Ge1 O6 Si2 (space group C2/c, No. 15) / DFT-PBEsol / mean electron mass 0.50 m_e